Simulation summary

harmonic transition-state theory on r2SCAN+rVV10//rev-vdW-DF2 gives cyclo[CCH(O)CH$_{2}$CHCHCH](ads) + O(ads) → cyclo[CCH(O)CHCHCHCH](ads) + OH(ads) on Ru(10-11) (remark: the same calculation in rev-vdW-DF2 missed its lab check on barriers; a much lower path may exist) a log10 of the forward rate constant in s⁻¹ at 200 °C, per site at unit coverages of -3.1, a log10 of the forward rate constant in s⁻¹ at 300 °C, per site at unit coverages of -0.2, a log10 of the forward rate constant in s⁻¹ at 400 °C, per site at unit coverages of 1.8 and a lg(k$_{rev}$/s⁻¹) at 300 °C, site-normalised, unit coverages of -0.5.

harmonic transition-state theory on rev-vdW-DF2 predicts that the reaction MoCp2Cl* → MoCp2* + Cl* on Mo(110) (remark: this method missed its lab check on barriers; the barrier may be far too high, as the path may not begin at the reactant's lowest pose) has a lg(k$_{fwd}$/s⁻¹) at 200 °C of 5.9, a lg(k$_{fwd}$/s⁻¹) at 300 °C of 7.3, a lg(k$_{fwd}$/s⁻¹) at 400 °C of 8.3 and a lg(k$_{rev}$/s⁻¹) at 300 °C, site-normalised, unit coverages of 4.9.

harmonic transition-state theory on optB88-vdW//rev-vdW-DF2 predicts that the reaction CN* → C* + N* on Ir(211) (remark: the same calculation in rev-vdW-DF2 missed its lab check on barriers) has a lg(k$_{fwd}$/s⁻¹) at 200 °C of 0.9, a lg(k$_{fwd}$/s⁻¹) at 300 °C of 3.0, a lg(k$_{fwd}$/s⁻¹) at 400 °C of 4.5 and a lg(k$_{rev}$/s⁻¹) at 300 °C, site-normalised, unit coverages of 1.5.

harmonic transition-state theory on rev-vdW-DF2 predicts that dissociation of adsorbed SiHOC(CH$_{3}$)(CHC(CH$_{3}$)(O)) into acac* and SiH* on Rh(111) (acac: acetylacetonate) (remark: this method missed its lab check on barriers; the saddle has no imaginary mode on a rigid slab) has a lg(k$_{fwd}$/s⁻¹) at 200 °C of 5.2, a lg(k$_{fwd}$/s⁻¹) at 300 °C of 6.5, a lg(k$_{fwd}$/s⁻¹) at 400 °C of 7.5 and a lg(k$_{rev}$/s⁻¹) at 300 °C, site-normalised, unit coverages of 9.1.